Simulation summary

According to MACE-MPA-0 (machine-learned potential), tetragonal V₂S₅ [I4/mmm, tetragonal] (at 1.5 GPa) has an enthalpy relative to the Cmmm structure of 196.8 meV/atom.